Computed values

With HSE06 on r²SCAN geometries, we obtain for a Ga atom (bonded to 5 O; 2.32 Å from the defect) at an O vacancy holding one H (charge +1; as H on metal; the missing O was bonded to 4 Ga; nearest metals Ga at 1.9 Å, Ga at 2.2 Å, Ga at 2.3 Å, Ga at 2.5 Å and Ga at 3.3 Å) in amorphous In-Ga-O with In:Ga = 1:5 (remark: such values missed their lab check; a learned potential made the glass) a C_Q (e²qQ/h) of ⁷¹Ga of -16.8 MHz.
Calculations on a Ga atom (bonded to 4 O; 3.11 Å from the defect) at an O vacancy holding one H (charge -1; as H on metal; the missing O was bonded to 2 Ga and 1 Zn; nearest metals Ga at 1.6 Å, Zn at 1.8 Å, Ga at 3.1 Å, Zn at 3.4 Å and Ga at 3.5 Å) in amorphous Ga-Zn-O with Ga:Zn = 2:1 with DFT-r2SCAN (remark: such values missed their lab check; a learned potential made the glass; metals trap two of the electrons) yield a C_Q (e²qQ/h) of ⁷¹Ga of 17.7 MHz and a ηQ of 0.14.
Calculations on a Ga atom (bonded to 4 O; 3.62 Å from the defect) at an O vacancy holding one H (charge -1; as H on metal; the missing O was bonded to 1 Ga and 3 Zn; nearest metals Zn at 1.7 Å, Zn at 1.9 Å, Ga at 2.2 Å, Zn at 2.6 Å and Ga at 3.2 Å) in amorphous Ga-Zn-O with Ga:Zn = 1:1 with HSE06 on r²SCAN geometries (remark: such values missed their lab check; a learned potential made the glass; metals trap two of the electrons) yield a C_Q (e²qQ/h) of ⁷¹Ga of 17.5 MHz.
Calculations on a Ga atom (bonded to 4 O; 3.99 Å from the defect) at interstitial H (charge -1; as a hydroxyl; nearest metals Ga at 2.4 Å, In at 2.6 Å, Ga at 2.7 Å, Ga at 2.8 Å and Ga at 3.1 Å) in amorphous In-Ga-O with In:Ga = 1:2 with HSE06 on r²SCAN geometries (remark: such values missed their lab check; a learned potential made the glass; metals trap two of the electrons, and in HSE06 such forms are almost never as stable as charge +1; includes a lasting rearrangement of the glass) yield a C_Q (e²qQ/h) of ⁷¹Ga of 23.6 MHz.
With DFT-r2SCAN, we obtain for a Ga atom (bonded to 4 O; 3.90 Å from the defect) at an O vacancy holding two H (charge +2; as one H on metal and a hydroxyl; the missing O was bonded to 3 Ga; nearest metals Ga at 1.8 Å, Ga at 1.9 Å, Ga at 2.3 Å, Ga at 3.0 Å and Ga at 3.7 Å) in amorphous Ga2O3 (remark: such values missed their lab check; a learned potential made the glass) a C_Q (e²qQ/h) of ⁷¹Ga of 19.3 MHz and a ηQ of 0.32.
With LAK on r²SCAN geometries, we obtain for a Ga atom (bonded to 4 O; 2.76 Å from the defect) at an O vacancy (charge +2; the missing O was bonded to 2 Ga and 1 Zn; nearest metals Ga at 2.1 Å, Ga at 2.4 Å, Ga at 2.8 Å, Ga at 3.0 Å and Zn at 3.2 Å) in amorphous mixed oxide of indium, gallium and zinc in the atomic proportions 1:4:1 (remark: such values missed their lab check; a learned potential made the glass) a C_Q (e²qQ/h) of ⁷¹Ga of 13.7 MHz.
Calculations on a Ga atom (with a share of the trapped electrons; neighbours O at 1.83, 1.88 and 1.93 Å; nearest metal Ga at 2.45 Å; 1.48 Å from the defect) at an O vacancy with one H 2.1 Å away (charge -1; as H on metal; the missing O was bonded to 3 Ga; the metals nearest to the vacant site are Ga at 1.5 Å, Ga at 1.6 Å, Ga at 2.1 Å, Ga at 3.2 Å and Zn at 3.3 Å) in amorphous Ga-Zn oxide (Ga:Zn = 5:1) with DFT-r2SCAN (remark: such values missed their lab check; a learned potential made the glass; metals trap two of the electrons) yield a C_Q (e²qQ/h) of ⁷¹Ga of 19.5 MHz and a ηQ of 0.47.
With DFT-r2SCAN, we obtain for a Ga atom (bonded to 4 O; 3.71 Å from the defect) at an O vacancy (charge +2; the missing O was bonded to 1 In, 1 Ga and 1 Zn; nearest metals Zn at 2.3 Å, In at 2.4 Å, Ga at 2.6 Å, In at 3.0 Å and In at 3.2 Å) in amorphous mixed oxide of indium, gallium and zinc in the atomic proportions 2:3:1 (remark: such values missed their lab check; a learned potential made the glass; includes a lasting rearrangement of the glass) a C_Q (e²qQ/h) of ⁷¹Ga of -11.3 MHz and a ηQ of 0.83.
With LAK on r²SCAN geometries, we obtain for a Ga atom (bonded to 5 O; 3.49 Å from the defect) at an O vacancy holding one H (charge +1; as H on metal; the missing O was bonded to 2 In and 1 Ga; nearest metals Ga at 1.9 Å, In at 2.3 Å, In at 2.6 Å, In at 3.2 Å and In at 3.4 Å) in amorphous In-Ga-O with In:Ga = 2:1 (remark: such values missed their lab check; a learned potential made the glass) a C_Q (e²qQ/h) of ⁷¹Ga of -9.8 MHz.